Calculated properties

r2SCAN ΔSCF on r2SCAN+rVV10 geometries run on hydroxylated monoclinic HfO₂ (1̄11) facet with 2.3 terminal OH and 2.3 μ-OH groups per nm², O atom (bonded to C, and to Hf of the surface; O-C 1.27 Å, O-surface Hf 2.26 Å) of intact adsorbed Co(CO)3(NO), surface coverage 0.76 nm⁻² (remark: its lab check passed, but had no case like this; a bond of the surface opens) finished: O 1s BE (vs. E_vac of the adsorbate-free surface, one-point calibration to experiment) = 536.59 eV, O 1s core-level shift with respect to the substrate line = 1.38 eV, O 1s XPS shift due to initial-state effects, measured from the substrate's own peak = 0.81 eV, final-state (screening) contribution to the O 1s binding energy shift from the substrate line = 0.57 eV